Simulation summary

formula & functional & remark & result \\
\hline
non-crystalline Hf$_{0.57}$Nb$_{0.43}$O$_{2.21}$ & r2SCAN with HSE06's shift & a learned potential made the glass & computed band gap energy by the Tauc method 4.295 eV; real part of the refractive index at 633 nm 2.150 \\
non-crystalline Bi$_{0.35}$Ti$_{0.24}$Al$_{0.1}$Te$_{0.31}$O$_{1.78}$ & r2SCAN with HSE06's shift & a learned potential made the glass & computed band gap energy by the Tauc method 3.726 eV; real part of the refractive index at 633 nm 2.236 \\
amorphous Sn72Si19In9 oxide & r2SCAN with HSE06's shift & a learned potential made the glass & computed band gap energy by the Tauc method 2.559 eV; real part of the refractive index at 633 nm 1.974 \\
non-crystalline silicon yttrium oxynitride (Si$_{0.72}$Y$_{0.28}$O$_{0.46}$N$_{0.933}$) & r2SCAN with HSE06's shift & a learned potential made the glass & computed band gap energy by the Tauc method 4.320 eV; real part of the refractive index at 633 nm 2.007 \\
non-crystalline Al$_{0.76}$Hf$_{0.24}$O$_{x}$ & r2SCAN with HSE06's shift & a learned potential made the glass & computed band gap energy by the Tauc method 5.954 eV; real part of the refractive index at 633 nm 1.790 \\
non-crystalline Si$_{0.61}$B$_{0.21}$P$_{0.18}$O$_{1.98}$ & r2SCAN with HSE06's shift & a learned potential made the glass & computed band gap energy by the Tauc method 7.979 eV; real part of the refractive index at 633 nm 1.464 \\
non-crystalline Ge$_{0.48}$As$_{0.2}$S$_{0.2}$Se$_{0.12}$ & r2SCAN with HSE06's shift & a learned potential made the glass; this method failed a lab check: Tauc gap, between like materials & computed band gap energy by the Tauc method 0.644 eV \\
amorphous As41S59 & r2SCAN with HSE06's shift & a learned potential made the glass; this method failed a lab check: Tauc gap, between like materials & computed band gap energy by the Tauc method 2.120 eV \\
amorphous Hf31Y26Al24La19 oxide & r2SCAN with HSE06's shift & a learned potential made the glass & computed band gap energy by the Tauc method 5.524 eV; real part of the refractive index at 633 nm 1.968 \\
non-crystalline Si$_{0.56}$Li$_{0.29}$Y$_{0.15}$O$_{1.49}$ & r2SCAN with HSE06's shift & a learned potential made the glass & computed band gap energy by the Tauc method 6.571 eV; real part of the refractive index at 633 nm 1.610 \\
non-crystalline Sb$_{0.5}$Te$_{0.34}$As$_{0.16}$ & r2SCAN with HSE06's shift & a learned potential made the glass; this method failed a lab check: Tauc gap, between like materials & computed band gap energy by the Tauc method 0.343 eV \\
non-crystalline Si$_{0.68}$Ca$_{0.16}$P$_{0.16}$O$_{1.92}$ & r2SCAN with HSE06's shift & a learned potential made the glass & computed band gap energy by the Tauc method 7.141 eV; real part of the refractive index at 633 nm 1.490 \\
non-crystalline silicon aluminum oxynitride (Si$_{0.54}$Al$_{0.46}$O$_{0.725}$N$_{0.697}$) & r2SCAN with HSE06's shift & a learned potential made the glass & computed band gap energy by the Tauc method 5.033 eV; real part of the refractive index at 633 nm 1.836 \\
Ge$_{33}$Sb$_{21}$Se$_{23}$Te$_{23}$ glass & r2SCAN with HSE06's shift & a learned potential made the glass; this method failed a lab check: Tauc gap, between like materials & computed band gap energy by the Tauc method 0.538 eV \\
amorphous Al54Ta46 oxide & r2SCAN with HSE06's shift & a learned potential made the glass & computed band gap energy by the Tauc method 4.985 eV; real part of the refractive index at 633 nm 1.895 \\
amorphous B31Si31Na25P13 oxide & r2SCAN with HSE06's shift & a learned potential made the glass & computed band gap energy by the Tauc method 6.878 eV; real part of the refractive index at 633 nm 1.470 \\
non-crystalline Hf$_{0.62}$Zr$_{0.16}$Al$_{0.11}$La$_{0.11}$O$_{1.89}$ & r2SCAN with HSE06's shift & a learned potential made the glass & computed band gap energy by the Tauc method 5.343 eV; real part of the refractive index at 633 nm 2.062 \\
amorphous Si82B13Al5 oxynitride with 56% N & r2SCAN with HSE06's shift & a learned potential made the glass & computed band gap energy by the Tauc method 4.709 eV; real part of the refractive index at 633 nm 1.804 \\
non-crystalline Ge$_{0.38}$Te$_{0.3}$S$_{0.19}$Sb$_{0.13}$ & r2SCAN with HSE06's shift & a learned potential made the glass; this method failed a lab check: Tauc gap, between like materials & computed band gap energy by the Tauc method 0.583 eV \\
non-crystalline silicon aluminum boron oxynitride (Si$_{0.56}$Al$_{0.29}$B$_{0.15}$O$_{0.712}$N$_{0.712}$) & r2SCAN with HSE06's shift & a learned potential made the glass & computed band gap energy by the Tauc method 5.372 eV; real part of the refractive index at 633 nm 1.805 \\
non-crystalline Pb$_{0.4}$Te$_{0.6}$O$_{1.6}$ & r2SCAN with HSE06's shift & a learned potential made the glass & computed band gap energy by the Tauc method 3.554 eV; real part of the refractive index at 633 nm 2.266 \\
non-crystalline silicon calcium oxynitride (Si$_{0.57}$Ca$_{0.43}$O$_{0.992}$N$_{0.386}$) & r2SCAN with HSE06's shift & a learned potential made the glass & computed band gap energy by the Tauc method 5.094 eV; real part of the refractive index at 633 nm 1.758 \\
non-crystalline Ti$_{0.27}$La$_{0.26}$Nb$_{0.19}$Te$_{0.28}$O$_{1.96}$ & r2SCAN with HSE06's shift & a learned potential made the glass & computed band gap energy by the Tauc method 3.887 eV; real part of the refractive index at 633 nm 2.177 \\
74SiO$_2$–20ZnO–6TiO$_2$ glass (mol%) & r2SCAN with HSE06's shift & a learned potential made the glass & computed band gap energy by the Tauc method 4.762 eV; real part of the refractive index at 633 nm 1.579 \\